| Crystal | Space group | Method | Remark | Energy of mixing from Lu4N2O3 and Sc4N2O3 in the C2/m structure [meV/atom] |
|---|---|---|---|---|
| Lu2 N2 O3 Sc2 | Cm, monoclinic | OFR2 | doubtful: it includes the strain energy of another functional's geometry | 11.84 |